* amorphous InGaZnO4 generated with a cooling rate of 3 K/ps, O atom (bonded to 1 In, 1 Ga and 2 Zn at 1.98 to 2.22 Å), defect-free, melt-quenched sample 7: r²SCAN with semicore states (remark: such values missed their lab check; a learned potential made the glass) oxygen-17 quadrupolar coupling C_Q 2.35 MHz